orthorhombic AsIn5N4 (Imm2, #44)
functional: PET-MAD-S 1.6 (machine-learned potential)
E_f: -0.07 eV atom⁻¹

tetragonal La-Cu-Ag compound La2Cu2Ag (P4/mbm, #127)
functional: PBE+D3
E_f: -0.23 eV atom⁻¹

cubic Ta-Mo-Zn compound Ta2MoZn (Fm-3m, #225)
functional: PET-OMAD-S (machine-learned potential)
E_f: 0.05 eV atom⁻¹

Y2AsPO8 (I-42d)
functional: PBEsol
E_f: -2.54 eV atom⁻¹

LaYTa2O8 (C2)
functional: PBE
remark: doubtful: it includes the strain energy of another functional's geometry
E_f: -3.25 eV atom⁻¹

tetragonal lithium nickel phosphide LiNiP (P4/nmm, #129)
functional: PET-OMat-S (machine-learned potential)
E_f: -0.63 eV atom⁻¹

trigonal Mo3Se7TeW (P3m1, #156)
functional: vdW-DF2
remark: doubtful: it includes the strain energy of another functional's geometry
E_f: -0.29 eV atom⁻¹

trigonal AsBGaN (P3m1, #156)
functional: PBEsol
E_f: -0.29 eV atom⁻¹

hexagonal La-Ir compound LaIr5 (P6/mmm, #191)
functional: MACE-MPA-0 (machine-learned potential)
E_f: -0.28 eV atom⁻¹

monoclinic sodium lithium yttrium selenide NaLiY2Se4 (Cm, #8)
functional: r2SCAN
E_f: -1.96 eV atom⁻¹

orthorhombic cadmium mercury zinc sulfide Cd2Hg2ZnS5 (Imm2, #44)
functional: LDA
E_f: -0.59 eV atom⁻¹

tetragonal strontium zirconium oxide Sr3Zr2O7 (I4/mmm, #139)
functional: r2SCAN+rVV10
E_f: -3.52 eV atom⁻¹